Simulation summary

DFT (PBE) gives Li10PNCl4 [Pm] an E_mix (ref. Li5NCl2 and Li5PCl2, both P2/m) of 13.44 meV/atom.